Relaxed structures from a DFT study of Au on Ga's site at the Ga core of the Lomer edge dislocation in GaAs (F-43m)

They can include metastable forms and reference structures, such as a clean host or a free molecule. Learned potentials proposed many of the starting structures, and made any amorphous part.

The defect in the dipole's cell (As280AuGa279), relaxed in r2SCAN:
560
Lattice="19.9079 -20.1493 -2.0116 19.9108 20.1493 1.9971 0 0 16.0337" pbc="T T T"
Ga 19.949 -18.004 -0.007
As 22.041 -16.566 -0.008
As 18.072 -16.514 -0.008
Ga 20.439 -12.25 -0.008
Ga 24.429 -12.282 -0.009
Ga 16.547 -12.143 -0.006
Ga 12.634 -11.979 -0.005
As 26.505 -10.875 -0.009
As 18.532 -10.754 -0.007
As 22.453 -10.813 -0.009
As 10.619 -10.671 -0.005
As 14.64 -10.679 -0.006
Ga 8.645 -6.669 -0.003
Ga 12.619 -6.661 -0.006
Ga 16.516 -6.555 -0.006
Ga 20.361 -6.471 -0.009
Ga 24.377 -6.468 -0.01
Ga 28.469 -6.376 -0.01
Ga 32.585 -6.377 -0.011
As 10.631 -5.356 -0.004
As 6.735 -5.222 -0.003
As 14.526 -5.206 -0.007
As 18.364 -5.022 -0.009
As 22.32 -5.031 -0.009
As 26.357 -4.975 -0.01
As 34.698 -4.975 -0.012
As 30.528 -4.853 -0.011
Ga 9.391 -1.264 -0.004
Ga 11.892 -1.258 -0.006
Ga 5.569 -0.818 -0.001
Ga 19.66 -0.791 -0.007
Ga 1.549 -0.743 0
Au 15.374 -0.669 0.001
Ga 23.713 -0.708 -0.009
Ga 37.328 -0.699 -0.013
Ga 27.813 -0.622 -0.01
Ga 33.235 -0.621 -0.012
As 19.556 -19.406 1.997
Ga 18.291 -15.097 1.997
Ga 22.255 -15.142 1.996
As 20.327 -13.674 1.996
As 24.342 -13.736 1.995
As 16.475 -13.521 1.998
Ga 18.533 -9.36 1.997
Ga 22.454 -9.367 1.994
Ga 26.497 -9.387 1.995
Ga 30.524 -9.397 1.994
Ga 10.624 -9.326 1.998
Ga 14.635 -9.331 1.997
As 8.613 -8.014 1.999
As 12.635 -8.01 1.996
As 16.584 -7.931 1.996
As 20.474 -7.901 1.994
As 24.463 -7.927 1.995
As 28.511 -7.871 1.994
Ga 10.648 -4.029 2.003
Ga 6.853 -3.861 2
Ga 14.443 -3.821 1.981
Ga 18.143 -3.637 2.029
Ga 22.133 -3.603 1.997
Ga 26.222 -3.52 1.994
Ga 34.835 -3.52 1.992
Ga 30.529 -3.36 1.993
As 8.815 -2.518 2.013
As 12.468 -2.502 2.01
As 5.132 -2.21 2.002
As 16.175 -2.162 1.972
As 20.049 -2.17 2.005
As 24.059 -2.121 1.996
As 36.998 -2.119 1.991
As 28.224 -2.023 1.994
As 32.832 -2.024 1.992
Ga 8.176 1.925 2.011
Ga 12.932 1.973 2.035
Ga 4.052 2.1 2.005
Ga 17.114 2.063 2.012
Ga 21.18 2.131 1.996
Ga 25.123 2.202 1.995
Ga 35.923 2.205 1.99
Ga 28.789 2.68 1.994
Ga 32.257 2.679 1.992
As 10.559 3.165 2.026
As 6.232 3.473 2.002
As 14.953 3.461 2.004
As 19.068 3.542 1.983
As 23.057 3.626 1.993
As 26.765 3.93 1.993
As 34.28 3.93 1.991
As 30.523 4.276 1.993
Ga 8.591 7.733 2.004
Ga 12.627 7.721 2.002
Ga 16.706 7.86 1.997
Ga 20.697 7.89 1.995
Ga 24.597 8.005 1.995
Ga 28.514 8.172 1.993
As 10.614 9.249 2.001
As 14.628 9.264 1.999
As 18.686 9.331 1.998
As 22.607 9.388 1.995
As 26.505 9.469 1.994
Ga 24.65 13.585 1.995
Ga 16.769 13.68 1.999
Ga 20.779 13.672 1.997
As 18.829 15.121 1.998
As 22.793 15.112 1.996
Ga 19.951 -18.005 4.001
As 22.044 -16.567 4
As 18.074 -16.514 4.001
Ga 20.439 -12.251 4.001
Ga 24.43 -12.282 4
Ga 16.546 -12.143 4.002
Ga 12.633 -11.978 4.002
As 26.504 -10.874 4.002
As 18.532 -10.756 4.001
As 22.453 -10.813 3.998
As 10.619 -10.671 4.001
As 14.64 -10.679 4.001
Ga 8.642 -6.672 4.004
Ga 12.618 -6.664 3.997
Ga 16.504 -6.567 4.005
Ga 20.378 -6.49 4.007
Ga 24.379 -6.467 4
Ga 28.47 -6.374 3.998
Ga 32.585 -6.377 3.997
As 10.628 -5.362 4.005
As 6.734 -5.224 4.005
As 14.524 -5.207 3.989
As 18.373 -5.058 4.016
As 22.321 -5.032 4.002
As 26.358 -4.974 3.999
As 34.698 -4.976 3.996
As 30.528 -4.853 3.997
Ga 9.409 -1.225 4.011
Ga 11.842 -1.218 4.01
Ga 15.692 -0.869 3.993
Ga 5.558 -0.819 4.009
Ga 1.544 -0.743 4.008
Ga 19.688 -0.747 3.998
Ga 23.727 -0.702 4
Ga 37.326 -0.699 3.995
Ga 27.818 -0.622 3.998
Ga 33.235 -0.621 3.996
As 7.751 0.534 4.009
As 13.49 0.542 3.987
As 3.679 0.695 4.008
As 17.544 0.687 4.017
As 21.584 0.739 4.002
As 25.622 0.816 4
As 35.431 0.816 3.994
As 29.281 1.343 3.998
As 31.769 1.342 3.997
Ga 10.585 4.669 4.026
Ga 6.397 4.915 4.009
Ga 14.821 4.909 4.005
Ga 18.867 4.984 3.995
Ga 22.846 5.045 3.998
Ga 26.678 5.304 3.997
Ga 34.372 5.304 3.995
Ga 30.526 5.576 3.997
As 8.563 6.238 4.015
As 12.642 6.22 4.008
As 16.789 6.406 4.001
As 20.801 6.457 3.993
As 24.661 6.625 3.997
As 28.516 6.836 3.997
As 32.535 6.836 3.995
Ga 14.643 10.755 4.003
Ga 18.689 10.779 4.001
Ga 22.613 10.785 3.999
Ga 26.52 10.817 3.997
As 16.68 12.219 4.003
As 20.673 12.247 4.001
As 24.566 12.214 3.999
As 12.632 12.275 4.005
Ga 22.991 16.524 4.001
Ga 19.019 16.553 4.002
As 21.102 18.001 4.001
As 19.557 -19.406 6.005
Ga 18.291 -15.098 6.005
Ga 22.258 -15.142 6.004
As 20.328 -13.675 6.004
As 24.346 -13.738 6.002
As 16.476 -13.521 6.006
Ga 18.532 -9.364 6.006
Ga 22.458 -9.373 6.006
Ga 26.496 -9.384 6.003
Ga 30.525 -9.396 6.002
Ga 10.622 -9.327 6.004
Ga 14.629 -9.336 6.007
As 8.61 -8.015 6.008
As 12.632 -8.011 6.002
As 16.58 -7.938 6.007
As 20.478 -7.911 6.009
As 24.462 -7.926 6.004
As 28.511 -7.871 6.002
Ga 10.625 -4.026 6.008
Ga 6.851 -3.862 6.01
Ga 14.397 -3.865 6.004
Ga 18.165 -3.635 6.009
Ga 22.129 -3.597 6.004
Ga 26.221 -3.519 6.003
Ga 34.834 -3.52 6.001
Ga 30.528 -3.36 6.002
As 8.798 -2.511 6.007
As 12.45 -2.511 6.004
As 5.125 -2.214 6.012
As 16.121 -2.22 6.022
As 20.048 -2.15 6.005
As 24.058 -2.119 6.004
As 36.996 -2.119 5.999
As 28.224 -2.023 6.003
As 32.831 -2.023 6.001
Ga 8.188 1.918 6.012
Ga 13.052 1.901 5.999
Ga 4.055 2.099 6.013
Ga 17.173 2.098 6.012
Ga 21.19 2.141 6.005
Ga 25.129 2.204 6.004
Ga 35.924 2.205 5.999
Ga 28.792 2.681 6.002
Ga 32.259 2.68 6.001
As 10.61 3.116 6.009
As 6.24 3.469 6.011
As 14.988 3.469 6.01
As 19.095 3.579 6.008
As 23.067 3.633 6.005
As 26.769 3.932 6.003
As 34.282 3.931 6
As 30.526 4.276 6.001
Ga 8.59 7.735 6.017
Ga 12.63 7.723 6.01
Ga 16.708 7.862 6.007
Ga 20.697 7.888 6.001
Ga 24.597 8.004 6.001
Ga 28.514 8.172 6
As 10.614 9.25 6.011
As 14.63 9.265 6.008
As 18.688 9.331 6.005
As 22.607 9.386 6
As 26.505 9.47 6.001
Ga 24.649 13.583 6.004
Ga 16.769 13.679 6.007
Ga 20.779 13.671 6.005
As 18.829 15.121 6.006
As 22.792 15.111 6.005
Ga 19.951 -18.004 8.009
As 22.044 -16.566 8.008
As 18.073 -16.514 8.009
Ga 20.44 -12.253 8.009
Ga 24.432 -12.286 8.006
Ga 16.545 -12.145 8.011
Ga 12.63 -11.98 8.012
As 26.505 -10.875 8.004
As 18.532 -10.759 8.01
As 22.456 -10.82 8.007
As 10.62 -10.667 8.012
As 14.638 -10.682 8.011
Ga 8.639 -6.673 8.014
Ga 12.603 -6.675 8.011
Ga 16.5 -6.567 8.01
Ga 20.374 -6.484 8.008
Ga 24.376 -6.466 8.007
Ga 28.469 -6.375 8.006
Ga 32.585 -6.377 8.006
As 10.621 -5.36 8.012
As 6.731 -5.225 8.013
As 14.507 -5.226 8.01
As 18.364 -5.048 8.009
As 22.318 -5.027 8.009
As 26.357 -4.974 8.007
As 34.697 -4.976 8.005
As 30.527 -4.853 8.006
Ga 9.406 -1.235 8.012
Ga 11.842 -1.241 8.012
Ga 5.559 -0.82 8.015
Ga 15.679 -0.826 8.01
Ga 1.544 -0.743 8.016
Ga 19.689 -0.746 8.01
Ga 23.727 -0.7 8.008
Ga 37.326 -0.699 8.003
Ga 27.819 -0.621 8.007
Ga 33.235 -0.62 8.005
As 7.755 0.532 8.014
As 13.484 0.531 8.011
As 3.68 0.694 8.016
As 17.552 0.694 8.011
As 21.584 0.742 8.009
As 25.622 0.816 8.009
As 35.431 0.816 8.003
As 29.282 1.343 8.006
As 31.77 1.343 8.005
Ga 10.61 4.637 8.013
Ga 6.402 4.913 8.014
Ga 14.825 4.911 8.012
Ga 18.881 5.007 8.012
Ga 22.851 5.05 8.009
Ga 26.682 5.307 8.007
Ga 34.372 5.304 8.004
Ga 30.527 5.577 8.005
As 8.578 6.222 8.014
As 12.647 6.217 8.013
As 16.792 6.41 8.012
As 20.813 6.472 8.011
As 24.665 6.629 8.008
As 28.519 6.839 8.006
As 32.536 6.836 8.004
Ga 14.644 10.756 8.012
Ga 18.69 10.777 8.011
Ga 22.61 10.78 8.009
Ga 26.519 10.815 8.007
As 16.682 12.218 8.012
As 20.673 12.246 8.01
As 24.563 12.21 8.008
As 12.633 12.276 8.013
Ga 22.987 16.524 8.009
Ga 19.016 16.552 8.011
As 21.098 18 8.009
As 19.556 -19.406 10.014
Ga 18.29 -15.098 10.014
Ga 22.256 -15.143 10.013
As 20.327 -13.675 10.013
As 24.342 -13.737 10.012
As 16.475 -13.521 10.016
Ga 18.533 -9.364 10.013
Ga 22.459 -9.374 10.009
Ga 26.498 -9.388 10.009
Ga 30.524 -9.397 10.009
Ga 10.623 -9.326 10.02
Ga 14.63 -9.336 10.014
As 8.611 -8.014 10.019
As 12.633 -8.011 10.019
As 16.58 -7.938 10.013
As 20.479 -7.912 10.008
As 24.463 -7.928 10.01
As 28.512 -7.872 10.01
Ga 10.625 -4.026 10.017
Ga 6.851 -3.861 10.018
Ga 14.399 -3.866 10.016
Ga 18.165 -3.635 10.009
Ga 22.129 -3.597 10.013
Ga 26.221 -3.519 10.011
Ga 34.834 -3.52 10.009
Ga 30.528 -3.36 10.01
As 8.798 -2.512 10.016
As 12.45 -2.512 10.02
As 5.125 -2.213 10.019
As 16.122 -2.22 9.998
As 20.048 -2.15 10.015
As 24.058 -2.119 10.012
As 36.996 -2.118 10.008
As 28.224 -2.023 10.011
As 32.831 -2.024 10.009
Ga 8.188 1.918 10.016
Ga 13.052 1.901 10.024
Ga 4.055 2.099 10.02
Ga 17.173 2.097 10.011
Ga 21.19 2.141 10.014
Ga 25.129 2.204 10.013
Ga 35.924 2.205 10.007
Ga 28.792 2.681 10.01
Ga 32.259 2.68 10.009
As 10.61 3.116 10.017
As 6.24 3.469 10.017
As 14.987 3.468 10.015
As 19.094 3.578 10.015
As 23.067 3.633 10.014
As 26.77 3.933 10.011
As 34.282 3.931 10.009
As 30.526 4.277 10.01
Ga 8.591 7.734 10.011
Ga 12.63 7.723 10.016
Ga 16.709 7.862 10.017
Ga 20.697 7.888 10.021
Ga 24.597 8.005 10.014
Ga 28.515 8.174 10.011
As 10.615 9.249 10.016
As 14.631 9.266 10.017
As 18.688 9.332 10.018
As 22.607 9.387 10.018
As 26.505 9.47 10.012
Ga 24.647 13.583 10.012
Ga 16.768 13.679 10.016
Ga 20.777 13.671 10.014
As 18.828 15.12 10.015
As 22.79 15.11 10.013
Ga 19.95 -18.005 12.018
As 22.041 -16.566 12.017
As 18.072 -16.514 12.018
Ga 20.439 -12.251 12.017
Ga 24.429 -12.283 12.016
Ga 16.545 -12.143 12.019
Ga 12.633 -11.978 12.021
As 26.505 -10.876 12.014
As 18.532 -10.756 12.019
As 22.453 -10.814 12.017
As 10.619 -10.671 12.023
As 14.639 -10.678 12.02
Ga 8.644 -6.672 12.024
Ga 12.619 -6.665 12.024
Ga 16.505 -6.567 12.015
Ga 20.379 -6.491 12.01
Ga 24.379 -6.468 12.014
Ga 28.469 -6.375 12.014
Ga 32.585 -6.377 12.014
As 10.629 -5.362 12.019
As 6.737 -5.221 12.024
As 14.524 -5.208 12.031
As 18.375 -5.059 12.001
As 22.322 -5.032 12.014
As 26.358 -4.974 12.015
As 34.698 -4.975 12.013
As 30.528 -4.853 12.014
Ga 9.409 -1.224 12.012
Ga 11.843 -1.219 12.014
Ga 15.693 -0.873 12.029
Ga 5.558 -0.819 12.021
Ga 1.544 -0.742 12.024
Ga 19.688 -0.747 12.023
Ga 23.727 -0.701 12.017
Ga 37.326 -0.699 12.012
Ga 27.818 -0.621 12.015
Ga 33.235 -0.62 12.013
As 7.751 0.534 12.02
As 13.491 0.54 12.035
As 3.679 0.695 12.024
As 17.542 0.685 12.006
As 21.584 0.739 12.016
As 25.622 0.816 12.017
As 35.431 0.816 12.011
As 29.281 1.343 12.014
As 31.769 1.342 12.013
Ga 10.585 4.669 12.001
Ga 6.397 4.914 12.02
Ga 14.821 4.908 12.02
Ga 18.866 4.983 12.028
Ga 22.846 5.045 12.021
Ga 26.679 5.305 12.016
Ga 34.371 5.304 12.013
Ga 30.525 5.577 12.015
As 8.563 6.238 12.013
As 12.642 6.22 12.018
As 16.789 6.405 12.023
As 20.801 6.456 12.029
As 24.661 6.626 12.018
As 28.516 6.838 12.015
As 32.535 6.836 12.014
Ga 14.643 10.755 12.021
Ga 18.689 10.779 12.021
Ga 22.614 10.786 12.02
Ga 26.52 10.817 12.017
As 16.68 12.219 12.021
As 20.673 12.247 12.019
As 24.567 12.215 12.018
As 12.632 12.275 12.021
Ga 22.987 16.524 12.017
Ga 19.017 16.553 12.019
As 21.098 18 12.018
As 19.56 -19.406 14.023
Ga 18.29 -15.097 14.022
Ga 22.255 -15.142 14.021
As 20.326 -13.674 14.021
As 24.341 -13.735 14.02
As 16.475 -13.521 14.023
Ga 18.533 -9.36 14.022
Ga 22.454 -9.367 14.021
Ga 26.497 -9.388 14.019
Ga 30.524 -9.398 14.018
Ga 10.624 -9.326 14.027
Ga 14.635 -9.331 14.025
As 8.613 -8.014 14.028
As 12.635 -8.01 14.026
As 16.584 -7.93 14.024
As 20.474 -7.901 14.023
As 24.463 -7.927 14.019
As 28.511 -7.872 14.019
Ga 10.65 -4.029 14.021
Ga 6.855 -3.858 14.03
Ga 14.447 -3.821 14.037
Ga 18.14 -3.637 13.987
Ga 22.132 -3.603 14.019
Ga 26.222 -3.52 14.02
Ga 34.835 -3.52 14.018
Ga 30.528 -3.36 14.019
As 8.818 -2.518 14.01
As 12.47 -2.503 14.013
As 5.132 -2.209 14.028
As 20.047 -2.171 14.015
As 24.058 -2.121 14.02
As 36.997 -2.118 14.016
As 28.224 -2.023 14.019
As 32.832 -2.024 14.017
Ga 8.177 1.925 14.018
Ga 12.931 1.971 13.987
Ga 4.052 2.1 14.028
Ga 17.111 2.06 14.012
Ga 21.179 2.131 14.023
Ga 25.123 2.202 14.021
Ga 35.923 2.205 14.016
Ga 28.789 2.68 14.018
Ga 32.257 2.679 14.018
As 10.559 3.164 14.001
As 6.233 3.472 14.027
As 14.952 3.459 14.021
As 19.066 3.539 14.041
As 23.057 3.627 14.025
As 26.765 3.931 14.02
As 34.28 3.93 14.017
As 30.523 4.276 14.018
Ga 8.591 7.733 14.024
Ga 12.627 7.721 14.024
Ga 16.706 7.86 14.026
Ga 20.697 7.891 14.025
Ga 24.597 8.006 14.021
Ga 28.514 8.172 14.02
As 10.614 9.249 14.025
As 14.628 9.264 14.025
As 18.686 9.331 14.025
As 22.607 9.389 14.023
As 26.505 9.47 14.021
Ga 24.652 13.587 14.023
Ga 16.769 13.68 14.025
Ga 20.779 13.673 14.023
As 18.829 15.121 14.023
As 22.793 15.112 14.022
As 16.175 -2.161 14.054
As 7.777 0.539 16.031
As 17.487 0.645 16.032
As 3.687 0.696 16.034
As 13.308 0.712 16.029
As 21.549 0.727 16.026
As 25.608 0.813 16.025
As 35.432 0.816 16.02
As 29.277 1.343 16.023
As 31.766 1.341 16.022
Ga 10.589 4.661 16.03
Ga 6.395 4.915 16.031
Ga 14.816 4.9 16.029
Ga 18.868 4.99 16.028
Ga 22.846 5.047 16.026
Ga 26.678 5.304 16.024
Ga 34.372 5.304 16.021
Ga 30.525 5.576 16.022
As 8.564 6.234 16.03
As 12.641 6.217 16.03
As 16.784 6.402 16.028
As 20.802 6.46 16.027
As 24.661 6.626 16.025
As 28.516 6.836 16.023
As 32.535 6.836 16.022
Ga 14.642 10.754 16.029
Ga 18.689 10.779 16.028
Ga 22.613 10.785 16.026
Ga 26.52 10.817 16.025
As 16.68 12.219 16.029
As 20.673 12.247 16.027
As 24.567 12.215 16.025
As 12.632 12.275 16.03
Ga 22.992 16.525 16.026
Ga 19.019 16.553 16.028
As 21.102 18.001 16.026
